Compound; Space group; Functional; Result
Ba4BiTe2Br; I4/mmm, #139; r²SCAN+rVV10; "effective mass of electrons in the (001) plane 0.37 m0; effective mass of electrons along the crystallographic c axis 0.36 m0"
Ni2ZrSi; Cmcm, #63; r2SCAN meta-GGA; "average partial charge on nickel by Bader partitioning -0.69 e; average partial charge on zirconium by Bader partitioning 1.65 e; average partial charge on silicon by Bader partitioning -0.26 e"
Pd7SnBi2P2; I4/mmm; r2SCAN meta-GGA; "real part of the relative permittivity at 633 nm -14; imaginary dielectric function ε_2(633 nm) 25"
CsTi2(PO3F)2(PO4)F2; P2/c, #13; r²SCAN shifted to the HSE06 gap; "direct optical absorption onset E_onset at 1 μm⁻¹ 4.82 eV; computed absorption onset relative to the band gap 0.16 eV; direct optical absorption onset E_onset at 10 μm⁻¹ 4.94 eV; α at 589 nm (direct transitions only) 0.00 per μm; theoretical maximum power conversion efficiency of a 0.5 μm thick solar cell from direct absorption 0.0 %"